crystal, space group, case, theory, calculated energy band gap [eV]
In3GaAs2Sb2, Cm, -, HSEsol, 0.0
CuLiO, C2/c, at 2.5 GPa, r2SCAN+rVV10, 0.4
W2ZnCdO8, P2, +1.6% uniaxial strain parallel to [001], HSE06@PBE, 4.7
ZrSnSe2Te2, -, "two-dimensional structure, biaxial strain ε_∥ = +2.4%", LDA, 0.0
Bi4Au2YLa, P4mm, "uniaxial [100] strain of +2%, laterally clamped", revPBE, 0.0
SnSi5C6, P3m1, -, HSE06@PBE, 1.6
Ti2PbBa3O9, P4mm, at 15 GPa, WC, 1.0
Mn3PtNi2Sb3, P3m1, -, r2SCAN, 0.0